First-principles data

Boltzmann equation in the hybrid HSE06 gives NaTa3Ir3CuSnGeSb2 (space group R3m) (remark: without scattering by electrons) a HSE06 anisotropy ratio (max/min) of the lattice thermal conductivity at 300 K of 10.3, a HSE06 lattice thermal conductivity along the least conductive direction at 300 K of 0.21 W/(m·K) and an average lattice thermal conductivity at 300 K from the Boltzmann transport equation (HSE06) of 1.48 W/(m·K).
Boltzmann equation in the hybrid HSE06+D3 gives Si7P8 (space group P21/m) (remark: relaxed again to an a axis 14% shorter than its try's) a HSE06 anisotropy ratio (max/min) of the lattice thermal conductivity at 300 K of 48.0, a coherence fraction κ$_{C}$/κ$_{L}$ at 300 K (HSE06, BTE) of 0.00 %, a mode-averaged phonon linewidth normalized by frequency at 300 K with the HSE06 hybrid functional of 0.4 %, a HSE06 lattice thermal conductivity along the least conductive direction at 300 K of 1.46 W/(m·K) and an average lattice thermal conductivity at 300 K from the Boltzmann transport equation (HSE06) of 28.94 W/(m·K).